Ce-doped α-Ga₂O₃ (R-3c) with 6.25% of the Ga sites substituted (2.6×10²¹ cm⁻³), without spin-orbit coupling, periodic arrangement of neutral dopant atoms, undoped bulk r2SCAN cell dimensions
functional: HSE06 on r2SCAN geometries
remark: not checked against measurements; the valence band edge is ill-defined
calculated mean position of the lowest impurity band in the majority spin channel within the gap above E_VBM: 0.18 eV
calculated E_IB,bottom − E_V for the lowest majority-spin impurity band in the gap: -0.02 eV
calculated lowest spin-majority gap impurity band, upper edge above the VBM: 0.30 eV
electron occupancy of the lowest spin-up (majority) impurity band in the gap: 100 %
fraction on Ce of the lowest majority-spin impurity band in the gap: 7 %
share of the lowest majority-spin impurity band in the gap residing on Ce's neighboring atoms: 45 %

amorphous In-Zn oxide (In:Zn = 1:5), O atom (bonded to 4 Zn; 3.93 Å from the defect) at interstitial H (charge -1; as a hydroxyl; nearest metals Zn at 2.4 Å, Zn at 2.4 Å, Zn at 2.4 Å, Zn at 2.6 Å and Zn at 2.7 Å)
functional: LAK on r2SCAN geometries
remark: such values missed their lab check; a learned potential made the glass; metals trap two of the electrons, and in HSE06 such forms are almost never as stable as charge +1; includes a lasting rearrangement of the glass; the sign means little, as η is near 1
¹⁷O quadrupole coupling constant (C_Q): 1.37 MHz

Ir_i in amorphous InGaZnO₄, q = -1, midgap Fermi level, mean over the most stable site in each supercell
functional: DD-PBE0 on r2SCAN geometries
remark: not checked against measurements; a learned potential made the glass; charge or spin leaves the guest in some cells; an electronic state is unsure
formation energy with μ_Ir set to the energy of an isolated Ir atom: -2.13 eV

H–Si(111) (one Si–H bond per surface Si), band of the symmetric C-H stretch of CH3 bonded to C (3 modes per cell) at the reacting site after the step Si-H* + Hf(NEtMe)4 → Si-Hf(NEtMe)3* + HNEtMe, 1.2 nm² per periodic cell
functional: GGA-PBEsol
remark: not checked against measurements; the product may have lower forms
infrared intensity I_⊥ (per cell, field perpendicular to the surface plane): 0.4 km/mol

α-quartz SiO2 in P3221, B on Si's site next to S on O's site, charge +2, spin 1/2, about C1 symmetry, nucleus: Si with 3 O at 1.58 to 1.60 Å and 1 S at 2.36 Å, 2.36 Å from the atom with the most spin
functional: DD-PBE0 on HSE06 geometries
remark: the isotropic part lacks core polarization
A_iso(²⁹Si): 20.5 MHz
anisotropic ²⁹Si hyperfine constant b (A∥ = a + 2b): 0.88 MHz

HBr on clean monoclinic WO₃(001), not dissociated, surface concentration 0.92E14 cm-2
functional: RPBE-D3//r2SCAN+rVV10
remark: not checked against measurements; at best metastable, as a reacted form is lower in r2SCAN+rVV10
binding energy to the surface (negative if bound): -0.39 eV

amorphous multicomponent oxide with In, Ga and Zn cations in a mole ratio of 1:4:1, O atom (neighbours Ga at 1.84 Å (which has 3 O), Ga at 2.11 Å (4 O), Ga at 2.16 Å (6 O), Ga at 2.19 Å (5 O); 2.23 Å from the defect) at an O vacancy holding one H (charge -1; as H on metal; the missing O was bonded to 1 In and 3 Ga; nearest metals Ga at 1.8 Å, Ga at 2.0 Å, In at 2.5 Å, Ga at 2.5 Å and Ga at 3.1 Å)
functional: r2SCAN meta-GGA
remark: not checked against measurements; a learned potential made the glass; metals trap two of the electrons, and in HSE06 such forms are almost never as stable as charge +1; without the cell's charged background, about 0.2 eV higher per unit of positive charge; with the core hole its sign may differ
initial-state ΔBE(O 1s) vs. the O mean in the defect-free film: -0.28 eV
initial-state chemical shift of the O 1s XPS binding energy from the same atom's defect-free value: -0.79 eV

gas-phase dissociative electron attachment e⁻ + In(MeCp)Me → InMe + MeCp⁻
functional: CCSD(T)//ωB97X-D3(BJ)
remark: not checked against measurements
thermochemical reaction threshold ΔE(0 K): -0.52 eV

SiGe (F-43m) with Be on 1.56% of the Ge sites (3.7×10²⁰ cm⁻³), ordered alloy, periodic array of neutral dopants, at the undoped r2SCAN lattice, no spin-orbit coupling
functional: LAK on r2SCAN geometries
remark: the same calculation in HSE06 missed its lab check
calculated doping-induced band gap change between the host-like band edges: -0.074 eV

Al(CH₃)₂Cl adsorbed on the Al-terminated (100) face of RuAl after preadsorption of 11.2 CO species per nm², slab cell with a surface area of 1.07 nm²
functional: rev-vdW-DF2
remark: a rough estimate, and no saddle
E_pen through the adlayer (relative to the gas phase): 2.74 eV

gaseous BeCl, name: beryllium monochloride
functional: binary-encounter-Bethe (BEB) theory on G0W0 levels//ωB97X-D3(BJ)
remark: not checked against measurements
total electron impact ionisation cross-section at 70 eV: 5.53 Å²
total electron impact ionisation cross-section at 100 eV: 5.15 Å²
total electron impact ionisation cross-section at 200 eV: 3.84 Å²
total electron impact ionisation cross-section at 500 eV: 2.16 Å²
total electron impact ionisation cross-section at 1000 eV: 1.28 Å²

HfZrO4 in Pc, La on Hf's site next to Ti on Hf's site, an ordered alloy, in its lowest form at each charge
functional: HSE06 hybrid DFT
remark: the pair may not be bound; the supercell may bias an open shell's anisotropy; not checked against measurements
ε(-1/-2) − E_VBM at ΔV/V = -1.5% (hydrostatic): 4.092 eV
ε(-1/-2) − E_VBM at ΔV/V = +1.5% (hydrostatic): 3.976 eV
(-1/-2) charge transition level above the VBM at -2% biaxial strain in the (001) plane: 4.095 eV
(-1/-2) charge transition level above the VBM at +2% biaxial strain in the (001) plane: 4.016 eV
(-1/-2) charge transition level above the VBM at -1% strain under uniaxial stress along [100]: 3.997 eV
(-1/-2) charge transition level above the VBM at +1% strain under uniaxial stress along [100]: 4.051 eV

amorphous multicomponent oxide with In, Ga and Zn cations in a mole ratio of 3:2:1, O atom (bonded to 2 In and 2 Ga; 2.61 Å from the defect) at an O vacancy (charge 0; the missing O was bonded to 2 In, 1 Ga and 1 Zn; nearest metals In at 1.7 Å, Ga at 1.8 Å, Zn at 2.2 Å, In at 2.4 Å and In at 3.4 Å)
functional: r2SCAN meta-GGA
remark: such values missed their lab check; a learned potential made the glass
¹⁷O quadrupole coupling constant (C_Q): -2.04 MHz
EFG asymmetry parameter η: 0.63

amorphous multicomponent oxide with In, Ga and Zn cations in a mole ratio of 3:1:1, O atom (bonded to 3 In and 1 Zn at 2.04 to 2.16 Å), pristine, quenched model 7
functional: r2SCAN with semicore states
remark: such values missed their lab check; a learned potential made the glass
¹⁷O quadrupole coupling constant (C_Q): 2.75 MHz

Langmuir–Hinshelwood step CH₃CH₂OH* + Br* → CH₃CH₂O* + HBr* on the (110) surface of Mo precovered with 5.3 Br per nm², slab cell with a surface area of 1.12 nm²
functional: harmonic transition-state theory on rev-vdW-DF2
remark: this method missed its lab check on clean surfaces' barriers; the layer rearranges into a higher form than its reference, and a lower one may exist
log10 of the forward rate constant in s⁻¹ at 200 °C, per site at unit coverages: 1.4
log10 of the forward rate constant in s⁻¹ at 300 °C, per site at unit coverages: 3.2
log10 of the forward rate constant in s⁻¹ at 400 °C, per site at unit coverages: 4.5
log10 k_b (s⁻¹ per site, unit coverages) at 300 °C: 9.9

beta-Ga2O3 in C2/m, Re on Ga's site, charge +1, spin 3/2, on the Ga site with 6 O at a mean 2.00 Å, about Cs symmetry, nucleus: Ga with 4 O at 1.82 to 1.89 Å, 3.37 Å from the atom with the most spin
functional: PBEsol on HSE06 geometries
⁶⁹Ga quadrupole coupling constant: 19.5 MHz
spin density integrated over the atom's Voronoi cell: 0.007 electrons